First-principles data

Task: estimate the HSE06 result for Al3GaN4 in Pm-3m (remark: doubtful: it includes the strain energy of another functional's geometry).
Answer: E_mix (ref. AlN and GaN, both Fm-3m) 29.90 meV/atom